When an O atom (neighbours Zn at 1.93 Å (which has 4 O), Zn at 1.96 Å (4 O), Zn at 1.99 Å (4 O), Zn at 2.04 Å (4 O)) in amorphous InGaZnO_x (In/Ga/Zn molar ratio 1/3/6) (defect-free, quenched sample 6) is calculated with r²SCAN ΔSCF (remark: not checked against measurements; a learned potential made the glass), the core-level O 1s binding-energy shift (relative to its element's mean in the defect-free film) is 0.10 eV.

When cyclo-C(CH2CH3)(SiCl)CHCHCHCH adsorbed on the Co/Si-terminated CoSi2(110) surface is calculated with rev-vdW-DF2, the shortest bond from adsorbate Si to surface Co is 2.18 Å, the shortest bond from adsorbate Si to surface Si is 2.46 Å, the shortest bond from adsorbate C to surface Si is 1.95 Å, the longest C-C bond length within the adsorbate is 1.56 Å, the C-Si bond length within the adsorbate is 1.94 Å and the Si-Cl bond length within the adsorbate is 2.09 Å.

We ran optB88-vdW//rev-vdW-DF2 on the reaction Ir(C2H4)2(acac)* → Ir(C2H4)(acac)* + C2H4* on Ir(111) precovered with 23.0 B per nm² (1.61 nm² cell, acac: acetylacetonate) (remark: the same calculation in rev-vdW-DF2 missed its lab check on clean surfaces' barriers; the layer has a lower arrangement that the search missed; the search may have missed a lower arrangement of the layer; DFT didn't follow the whole path) and found that its activation barrier from the adsorbed reactant is 0.89 eV and its energy of the transition state relative to the gas-phase reactant is -1.85 eV.

We ran HSE06 + a hydrogenic model with r²SCAN's band mass on interstitial Li in rhombohedral Bi2Se3 in R-3m (remark: a lower state may be missing; spin-orbit coupling matters here, and is left out; this method missed its lab check) and found that its transition level above valence band (+1/0) is 0.84 eV and its transition level below conduction band (+1/0) is 0.00 eV.

We ran LAK on r²SCAN geometries on an O atom (bonded to 2 Ga and 1 Zn; 3.33 Å from the defect) at an O vacancy holding two H (charge +2; as one H on metal and a hydroxyl; the missing O was bonded to 2 Ga and 1 Zn; nearest metals Ga at 1.5 Å, Zn at 2.4 Å, Ga at 2.5 Å, Zn at 3.1 Å and Zn at 3.3 Å) in gallium zinc oxide (amorphous, 1 Ga per 1 Zn) (remark: such values missed their lab check; a learned potential made the glass) and found that its quadrupole coupling C_Q of ¹⁷O is -4.00 MHz.

We ran rev-vdW-DF2//r²SCAN+rVV10 on the reaction Hf* + 4 Cl* + 2 PF3(g) → Hf vacancy + HfCl4(PF3)2(g) at a top Hf atom (originally bonded to 4 O and 3 Cl) on chlorinated m-HfO2(-111) with 9.2 Cl/nm² (1.31 nm² cell) (remark: not checked against measurements; includes the strain of a crowded layer; may include a rearrangement of the surface) and found that its overall reaction energy per atom removed is 0.47 eV.

When HCOOH(ads) → HCOO(ads) + H(ads) on Ru(10-15) at a C2H5 precoverage of 5.9 nm⁻² (1.35 nm² cell) is calculated with harmonic transition-state theory on r²SCAN+rVV10//rev-vdW-DF2 (remark: the same calculation in rev-vdW-DF2 missed its lab check on clean surfaces' barriers; the layer rearranges into a lower form than its reference; the layer rearranges into a higher form than its reference, and a lower one may exist; the layer has a lower arrangement that the search missed; the search may have missed a lower arrangement of the layer), the log10 of the backward rate constant in s⁻¹ (300 °C, per site at unit coverages) is 0.1.

We ran r2SCAN on silver at the cadmium position next to chlorine at the tellurium position in CdTe (cadmium(II) telluride) (charge 0, atom: Cl with 3 Cd at 2.75 to 2.76 Å, part of the defect) and found that its Bader charge of Cl (ground state) is -0.68 e.